NbTe3 (Cmcm) by r2SCAN+rVV10 => field gradient Vzz (Nb) 0.63 ×10²¹ V/m², field gradient's asymmetry (Nb) 0.78, quadrupole coupling size (Nb) 4.89 MHz, highest NQR line (Nb) 0.774 MHz
PdTi3Se6 (R-3) by r²SCAN => field gradient Vzz (Se) 10.2 ×10²¹ V/m², field gradient's asymmetry (Se) 0.12
MgV6O15 (No. 8) by r2SCAN+U => field gradient Vzz (Mg) -2.38 ×10²¹ V/m², field gradient's asymmetry (Mg) 0.30, quadrupole coupling size (Mg) 11.5 MHz, highest NQR line (Mg) 3.38 MHz
ZrCoBN (No. 129) by r²SCAN => field gradient Vzz (N) -0.88 ×10²¹ V/m², field gradient's asymmetry (N) 0.00, quadrupole coupling size (N) 0.435 MHz, highest NQR line (N) 0.326 MHz
La3PSe2 (C2/c) by r2SCAN+rVV10 => field gradient Vzz (P) -0.63 ×10²¹ V/m², field gradient's asymmetry (P) 0.07
Ca4Au3As (No. 139) by r²SCAN => field gradient Vzz (Ca) -0.35 ×10²¹ V/m², field gradient's asymmetry (Ca) 0.96, quadrupole coupling size (Ca) 0.344 MHz, highest NQR line (Ca) 0.066 MHz, field gradient Vzz (As) 2.33 ×10²¹ V/m², field gradient's asymmetry (As) 0.00
Tl2HfF6 (No. 164) by r²SCAN => field gradient Vzz (F) 3.13 ×10²¹ V/m², field gradient's asymmetry (F) 0.49
GdVB4 (No. 55) by r²SCAN => field gradient Vzz (Gd) -6.35 ×10²¹ V/m², field gradient's asymmetry (Gd) 0.93, quadrupole coupling size (Gd) 195 MHz, highest NQR line (Gd) 111 MHz, field gradient Vzz (V) 5.33 ×10²¹ V/m², field gradient's asymmetry (V) 0.89
Au5Ge2Bi2 (C2/m) by r²SCAN => field gradient Vzz (Ge) 8.30 ×10²¹ V/m², field gradient's asymmetry (Ge) 0.49, quadrupole coupling size (Ge) 39.3 MHz, highest NQR line (Ge) 6.43 MHz, field gradient Vzz (Bi) -16.3 ×10²¹ V/m², field gradient's asymmetry (Bi) 0.88
Y3CoZn (No. 2) by r²SCAN => field gradient Vzz (Co) -2.05 ×10²¹ V/m², field gradient's asymmetry (Co) 0.64, quadrupole coupling size (Co) 20.8 MHz, highest NQR line (Co) 4.26 MHz, field gradient Vzz (Zn) 2.71 ×10²¹ V/m², field gradient's asymmetry (Zn) 0.63
Mn4NiAl5 (P4/mmm) by r²SCAN => field gradient Vzz (Ni) 1.43 ×10²¹ V/m², field gradient's asymmetry (Ni) 0.00, quadrupole coupling size (Ni) 5.61 MHz, highest NQR line (Ni) 2.80 MHz
K2NaCrH6 (No. 225) by r²SCAN => field gradient Vzz (K) 0.00 ×10²¹ V/m², field gradient Vzz (Na) 0.00 ×10²¹ V/m², field gradient Vzz (Cr) 0.00 ×10²¹ V/m², field gradient Vzz (H) 0.73 ×10²¹ V/m², field gradient's asymmetry (H) 0.00, quadrupole coupling size (H) 0.050 MHz